DFT results

Within r2SCAN, BiCuLi2 (space group Fm-3m) is found to have a density of states within about 0.2 eV of the Fermi level of 0.311 states/eV per atom and a mean Fermi velocity of 7.173 10⁵ m/s.
LiVNBr (space group P-6m2) (on the lattice of LiVNCl) was studied in PBE+D3(BJ), where its density of states within about 0.2 eV of the Fermi level equals 0.406 states/eV per atom, its spin polarisation near the Fermi level equals -4.75 % and its largest spin moment on one atom equals 0.760 μB.